First-principles data

r2SCAN meta-GGA predicts that orthorhombic-II HfO$_{2}$ (biaxially strained by -1.2% in the (001) plane) has a largest Hf–ligand distance in the first coordination shell of 2.543 Å and a strain perpendicular to the (001) plane of 0.998 %.